Simulation summary

We ran r2SCAN+U and HSE06 on Sr$_{3}$Fe$_{2}$TeO$_{9}$ (space group P$\bar{3}$c1) (remark: has imaginary modes) and found that its highest polar longitudinal optical phonon frequency is 767 cm-1.
We ran r2SCAN and r2SCAN+rVV10 on VF5 (space group Pnma) and found that its highest polar longitudinal optical phonon frequency is 851 cm-1.
When SrZn$_{2}$P$_{2}$ (space group P$\bar{3}$m1) is calculated with r²SCAN, the highest polar longitudinal optical phonon frequency is 321 cm-1.
We ran r²SCAN on CdBeO$_{2}$ (space group Pna2$_{1}$) and found that its highest polar longitudinal optical phonon frequency is 863 cm-1.
When BiN$_{2}$F$_{5}$ (space group Immm) is calculated with r2SCAN and r2SCAN+rVV10, the highest polar longitudinal optical phonon frequency is 625 cm-1.
When Ba$_{2}$CoB$_{6}$O$_{12}$ (space group R$\bar{3}$) is calculated with r2SCAN+U and HSE06, the highest polar longitudinal optical phonon frequency is 1534 cm-1.
When Sr$_{2}$SnMoO$_{6}$ (space group P2$_{1}$/c) is calculated with r2SCAN+U and HSE06, the highest polar longitudinal optical phonon frequency is 754 cm-1.
When Ba$_{2}$YScS$_{5}$ (space group Cmc2$_{1}$) is calculated with r2SCAN and r2SCAN+rVV10, the highest polar longitudinal optical phonon frequency is 409 cm-1.
When ordered CuIn$_{0.75}$Al$_{0.25}$Se$_{2}$ (space group P1) is calculated with r²SCAN, the highest polar longitudinal optical phonon frequency is 352 cm-1.
When Cu$_{2}$MgSnTe$_{4}$ (space group I$\bar{4}$2m) is calculated with r2SCAN and r2SCAN+rVV10, the highest polar longitudinal optical phonon frequency is 281 cm-1.
When hexagonal GdCl$_{3}$ is calculated with r2SCAN and HSE06, the highest polar longitudinal optical phonon frequency is 253 cm-1.
We ran r²SCAN on pyrochlore Er$_{2}$Sn$_{2}$O$_{7}$ and found that its highest polar longitudinal optical phonon frequency is 707 cm-1.
We ran r²SCAN on La$_{3}$O$_{3}$S (space group R$\bar{3}$) and found that its highest polar longitudinal optical phonon frequency is 494 cm-1.
When DyMoO$_{4}$F (space group P2$_{1}$/c) is calculated with r²SCAN, the highest polar longitudinal optical phonon frequency is 995 cm-1.
We ran r²SCAN on MgGe$_{2}$O$_{5}$ (space group P$\bar{1}$) and found that its highest polar longitudinal optical phonon frequency is 873 cm-1.
We ran r2SCAN and r2SCAN+rVV10 on C$_{11}$H$_{10}$Cl$_{2}$N$_{4}$OZn (space group Fdd2) and found that its highest polar longitudinal optical phonon frequency is 3412 cm-1.
When Ag$_{3}$CuIn$_{4}$Te$_{8}$ (space group P$\bar{4}$) is calculated with r2SCAN and r2SCAN+rVV10, the highest polar longitudinal optical phonon frequency is 180 cm-1.
We ran r2SCAN and r2SCAN+rVV10 on SrGa$_{2}$Se$_{4}$ (space group Cccm) and found that its highest polar longitudinal optical phonon frequency is 282 cm-1.
We ran r2SCAN+U and HSE06 on La$_{2}$CoTiO$_{6}$ (space group P2$_{1}$/c) and found that its highest polar longitudinal optical phonon frequency is 677 cm-1.
When ilmenite MgSnO$_{3}$ is calculated with r²SCAN, the highest polar longitudinal optical phonon frequency is 693 cm-1.
When Ca$_{2}$MnO$_{3}$ (space group P$\bar{3}$m1) is calculated with r2SCAN+U and HSE06, the highest polar longitudinal optical phonon frequency is 583 cm-1.
When orthorhombic NaClO4 (space group Cmcm) is calculated with r²SCAN, the highest polar longitudinal optical phonon frequency is 1207 cm-1.
When Cs$_{4}$CdSb$_{2}$Cl$_{12}$ (space group R$\bar{3}$m) is calculated with r2SCAN and r2SCAN+rVV10, the highest polar longitudinal optical phonon frequency is 302 cm-1.
We ran r²SCAN on Ba$_{3}$Ti$_{2}$O$_{7}$ (space group Fmm2) and found that its highest polar longitudinal optical phonon frequency is 657 cm-1.
We ran r²SCAN on Ag$_{2}$CuAsO$_{4}$ (space group P1) and found that its highest polar longitudinal optical phonon frequency is 855 cm-1.
When PtN$_{2}$S$_{2}$ (space group C2/m) is calculated with r2SCAN and r2SCAN+rVV10, the highest polar longitudinal optical phonon frequency is 333 cm-1.
We ran r²SCAN on GaAl(BO3)2 (space group R-3) and found that its highest polar longitudinal optical phonon frequency is 1437 cm-1.
We ran r²SCAN on ZnSiF$_{6}$ (space group R$\bar{3}$) and found that its highest polar longitudinal optical phonon frequency is 850 cm-1.
When graftonite-type Fe$_{3}$(PO$_{4}$)$_{2}$ is calculated with r2SCAN+U and HSE06, the highest polar longitudinal optical phonon frequency is 1170 cm-1.
We ran r²SCAN on TlAs2O6 (space group P-31m) and found that its highest polar longitudinal optical phonon frequency is 747 cm-1.
We ran r²SCAN on ordered Ba$_{0.5}$Sr$_{0.5}$Ga$_{2}$O$_{4}$ (space group Imm2) and found that its highest polar longitudinal optical phonon frequency is 819 cm-1.
When ordered PbZr$_{0.5}$Ti$_{0.5}$O$_{3}$ (space group R3m) is calculated with r²SCAN (remark: has imaginary modes), the highest polar longitudinal optical phonon frequency is 802 cm-1.